[PBEsol] Pt3S8 (R-3): volume = 17.7 Å³/atom
[TPSS] SnSiGe2 (Pmm2), -1.6% uniaxial strain along [100]: volume = 25.4 Å³/atom